Simulation summary

| Crystal | System | Method | Remark | Result |
|---|---|---|---|---|
| (0001)-oriented α-Al$_{2}$O$_{3}$ with its surface hydroxylated to 15.3 bridging OH per nm² | surface O atom (bonded to H and 2 Al, and to Zr of the adsorbate; donating 2 H bonds to O; level with the adsorbate-free surface's top heavy atom; one of 3 alike) beside intact adsorbed ZrCl4, coverage 0.73 per nm² | r2SCAN ΔSCF on r2SCAN+rVV10 geometries | its lab check passed, but had no case like this | core-level O 1s binding energy (from the vacuum level of the adsorbate-free surface, calibrated to one measured line) 536.08 eV; core-level O 1s binding-energy shift (relative to the substrate's own line) 1.84 eV; initial-state part of the O 1s shift (relative to the substrate's own line) 1.50 eV; final-state (screening) part of the O 1s shift (relative to the substrate's own line) 0.34 eV |
| amorphous SiO$_{2}$ bearing 4.1 OH groups per square nanometer | surface O atom (bonded to Si, and to Hf of the adsorbate; 0.4 Å below the adsorbate-free surface's top heavy atom) beside the adsorbed product of the step O-H* + O-Hf(NEtMe)3* → (O)2Hf(NEtMe)2* + HNEtMe (earlier: Hf(NEtMe)4 binds at O-H and loses NEtMe as HNEtMe), coverage 0.69 per nm² | PBEsol ΔSCF on r2SCAN+rVV10 geometries | its lab check passed, but had no case like this; one small patch, and a learned potential made the glass; the surface is metastable, as it has a lower form; the product may have lower forms | core-level O 1s binding energy (from the vacuum level of the adsorbate-free surface, calibrated to one measured line) 536.83 eV; core-level O 1s binding-energy shift (relative to the substrate's own line) -1.33 eV |
| monoclinic HfO$_{2}$(-111) hydroxylated to 2.3 bridged and 2.3 terminal OH groups/nm² | surface O atom (bonded to 3 Hf, and to Hf of the adsorbate; 1.1 Å below the adsorbate-free surface's top heavy atom) beside the adsorbed product of the step O-HfBr3* + H2O → O-HfBr2(OH)* + HBr (earlier: HfBr4 binds at O-H and loses Br as HBr), coverage 0.76 per nm² | HSE06 ΔSCF on r2SCAN+rVV10 geometries | its lab check passed, but had no case like this; the product may have lower forms | core-level O 1s binding energy (from the vacuum level of the adsorbate-free surface, calibrated to one measured line) 535.53 eV; core-level O 1s binding-energy shift (relative to the substrate's own line) 0.34 eV |
| Si-terminated bare CoSi$_{2}$(111) surface (outermost trilayer Si-Co-Si) | O atom (bonded to H and C, and to Si of the surface) of intact adsorbed MeOH, coverage 0.91 per nm² | RPBE ΔSCF on r2SCAN+rVV10 geometries | its lab check passed, but had no case like this | core-level O 1s binding energy (from the Fermi level, calibrated to one measured line) 534.16 eV |
| bare Al(111) | O atom (bonded to 3 Al of the surface) of adsorbed atomic O, coverage 0.91 per nm² | PBEsol ΔSCF on r2SCAN+rVV10 geometries | its lab check passed, but had no case like this | core-level O 1s binding energy (from the Fermi level, calibrated to one measured line) 531.04 eV |
| clean Ru(0001) surface | O atom (in OH; bonded to H, and to 3 Ru of the surface) of the adsorbed product of the step H2O → OH* + H* (H2O dissociates at a bond to H), coverage 0.99 per nm² | RPBE ΔSCF on r2SCAN+rVV10 geometries | the product may have lower forms | core-level O 1s binding energy (from the Fermi level, calibrated to one measured line) 531.46 eV |
| clean Ir(111) surface | O atom (bonded to 3 Ir of the surface) of reacted N2O (split into N2 (on Ir) and O (on Ir)), coverage 0.98 per nm² | PBEsol ΔSCF on r2SCAN+rVV10 geometries | other products may be lower | core-level O 1s binding energy (from the Fermi level, calibrated to one measured line) 530.49 eV |
| Si(100)-(2×1) slab with one OH at the same end of every dimer in a row and one H at the opposite end | surface O atom (bonded to Si; accepting an H bond from N, accepting an H bond from O; level with the adsorbate-free surface's top heavy atom) beside reacted Sn(NMe2)4 (split into C6H19N3Sn (with H from the slab, on Si) and C2H6N (on Si)), coverage 0.85 per nm² | HSE06 ΔSCF on r2SCAN+rVV10 geometries | its lab check passed, but had no case like this; other products may be lower | core-level O 1s binding energy (from the vacuum level of the adsorbate-free surface, calibrated to one measured line) 533.47 eV |
| hydroxylated m-ZrO$_{2}$(-111) slab with 4.5 bridge-bonded OH per nm² of surface | surface O atom (bonded to H and Zr, and to Mo of the adsorbate; 0.8 Å above the adsorbate-free surface's top heavy atom) beside intact adsorbed MoO2Cl2, coverage 0.75 per nm² | PBEsol ΔSCF on r2SCAN+rVV10 geometries | its lab check passed, but had no case like this; a bond of the surface opens | core-level O 1s binding energy (from the vacuum level of the adsorbate-free surface, calibrated to one measured line) 536.19 eV; core-level O 1s binding-energy shift (relative to the substrate's own line) 1.36 eV |
| clean Mo(110) surface | O atom (bonded to Mo, and to 3 Mo of the surface) of intact adsorbed MoO2Cl2, coverage 0.89 per nm² | r2SCAN ΔSCF on r2SCAN+rVV10 geometries | its lab check passed, but had no case like this; partly dissociated, with a bond stretched by over 18%; at best metastable, as a reacted form is lower | core-level O 1s binding energy (from the Fermi level, calibrated to one measured line) 530.78 eV |
| amorphous InGaZnO$_{4}$ bearing 6.9 OH groups per square nanometer | surface O atom (bonded to 2 Zn, and to Si of the adsorbate; 1.1 Å below the adsorbate-free surface's top heavy atom) beside intact adsorbed SiHCl3, coverage 0.86 per nm² | r2SCAN ΔSCF on r2SCAN+rVV10 geometries | its lab check passed, but had no case like this; one small patch, and a learned potential made the glass; the surface is metastable, as it has a lower form; at best metastable, as a reacted form is lower; a bond of the surface opens | core-level O 1s binding energy (from the vacuum level of the adsorbate-free surface, calibrated to one measured line) 535.66 eV; core-level O 1s binding-energy shift (relative to the substrate's own line) 1.11 eV; initial-state part of the O 1s shift (relative to the substrate's own line) 0.33 eV; final-state (screening) part of the O 1s shift (relative to the substrate's own line) 0.78 eV |
| monoclinic HfO2(010) between TiN(001) electrodes with 7.5 more O per nm² | O atom (bonded to 2 Ti at 1.73 to 2.19 Å and 1 Hf at 2.10 Å; 3.0 Å from the defect's centre; 2.1 Å into the monoclinic HfO2(010) from the electrode's outer plane) at Al on Hf's site (3.4 Å into the monoclinic HfO2(010) from the electrode's outer plane) in a stack | r2SCAN ΔSCF | atoms' shifts narrowly missed their lab check; one small model of the interface; the oxide's binding energies are probably too high | core-level O 1s binding energy (from the Fermi level, calibrated to one measured line) 529.79 eV |
| clean NiSi(010) surface (indexed in Pnma with b as the shortest axis) | O atom (in CO; bonded to C) of reacted Mo(CO)6 (split into C5MoO5 (on Ni and Si) and CO (on Ni)), coverage 0.89 per nm² | r2SCAN ΔSCF on r2SCAN+rVV10 geometries | its lab check passed, but had no case like this; the thin slab distorts; the surface is metastable, as it has a lower form; other products may be lower | core-level O 1s binding energy (from the Fermi level, calibrated to one measured line) 532.79 eV |
| hydroxylated wurtzite ZnO(0001), with 5.6 bridging OH per nm² | O atom (bonded to H and C, and to Zn of the surface; accepting an H bond from O, donating an H bond to O) of intact adsorbed EtOH, coverage 0.92 per nm² | PBEsol ΔSCF on r2SCAN+rVV10 geometries | the slab has an unscreened polarization field; the slab's own field lowers the top's lines by roughly 0.2 eV against the substrate's; at best metastable, as a reacted form is lower; a bond of the surface opens | core-level O 1s binding energy (from the vacuum level of the adsorbate-free surface, calibrated to one measured line) 535.63 eV; core-level O 1s binding-energy shift (relative to the substrate's own line) 2.11 eV |
| amorphous Si2N2O with 1.7 NH2, 3.4 OH and 3.4 NH per nm² | surface O atom (bonded to H and Si; 0.4 Å below the surface's top heavy atom) | PBEsol ΔSCF on r2SCAN+rVV10 geometries | its lab check passed, but had no case like this; one small patch, and a learned potential made the glass; the surface is metastable, as it has a lower form | core-level O 1s binding energy (from the vacuum level, calibrated to one measured line) 537.92 eV; core-level O 1s binding-energy shift (relative to the substrate's own line) 1.57 eV |
| bare AlN(10-10) | O atom (bonded to C, and to Al of the surface) of intact adsorbed acetic acid, coverage 1.08 per nm² | PBEsol ΔSCF on r2SCAN+rVV10 geometries | its lab check passed, but had no case like this; at best metastable, as a reacted form is lower | core-level O 1s binding energy (from the vacuum level of the adsorbate-free surface, calibrated to one measured line) 535.40 eV |
| β-Si$_{3}$N$_{4}$(0001) termination carrying 6.0 OH + 6.0 NH per nm² | surface O atom (bonded to Si, and to Hf of the adsorbate; accepting an H bond from N; 0.1 Å above the adsorbate-free surface's top heavy atom) beside reacted Hf(NMe2)4 (turned into C8H25HfN4 (with H from the slab, on O)), coverage 0.67 per nm² | PBEsol ΔSCF on r2SCAN+rVV10 geometries | its lab check passed, but had no case like this; the surface is metastable, as it has a lower form; other products may be lower | core-level O 1s binding energy (from the vacuum level of the adsorbate-free surface, calibrated to one measured line) 535.82 eV |
| metal-insulator-metal stack (amorphous Al$_{2}$O$_{3}$, Mo(110) electrodes, O excess of 6.2 atoms/nm²) | O atom (bonded to 2 Al at 1.75 to 1.79 Å and 1 Mo at 2.15 Å; 2.2 Å into the amorphous Al2O3 from the electrode's outer plane) in a stack | PBEsol ΔSCF on r2SCAN geometries | atoms' shifts narrowly missed their lab check; one small model of the interface; the stack has a lower, rebuilt form; the oxide's binding energies are probably too high | core-level O 1s binding energy (from the Fermi level, calibrated to one measured line) 531.10 eV |
| metal-insulator-metal stack (amorphous SiO$_{2}$, Mo(110) electrodes, O excess of 1.8 atoms/nm²) | O atom (bonded to 1 Si at 1.60 Å and 1 Mo at 1.95 Å with an angle of 151°; 2.0 Å into the amorphous SiO2 from the electrode's outer plane) in a stack | r2SCAN ΔSCF | atoms' shifts narrowly missed their lab check; one small model of the interface; the stack has a lower, rebuilt form; the oxide's binding energies are probably too high | core-level O 1s binding energy (from the Fermi level, calibrated to one measured line) 530.46 eV |
| distorted, bare (100) slab of cubic TaN | O atom (bonded to Ta of the surface; one of 2 alike) of reacted O2 (split into 2 × O (on Ta)), coverage 0.65 per nm² | PBEsol ΔSCF on r2SCAN+rVV10 geometries | its lab check passed, but had no case like this; the thin slab distorts; the surface is metastable, as it has a lower form; the slab is probably too thin, so it may be 0.4 eV off; other products may be lower | core-level O 1s binding energy (from the Fermi level, calibrated to one measured line) 530.11 eV |